First-principles data

- clean (100) surface of TiN, reaction nPrCOOH → C4H7O2* + H* (by O-H scission, with the H going to the surface's N; nPrCOOH = butanoic acid), A = 1.16 nm² per cell: r2SCAN+rVV10 final-state (FS) bond length of the new H–N bond 1.02 Å
- a-Si3N4 surface terminated by NH2 (4.3 nm⁻²) and NH (4.3 nm⁻²), with Mo(cht)(CO)2 chemisorbed through loss of CO from Mo(cht)(CO)3, reaction Mo(cht)(CO)2* + H2 → MoH(cht)(CO)2* + H* (with that H on an atom that held the fragment), A = 1.16 nm² per cell: r2SCAN+rVV10 (remark: its edge-sharing tetrahedra may be unusually reactive; one patch of a glass that a learned potential made; other bonds change too; the reference surface relaxed to a lower form; the slab has a lower form) final-state (FS) bond length of the new H–N bond 1.04 Å, final-state (FS) bond length of the new Mo–H bond 1.79 Å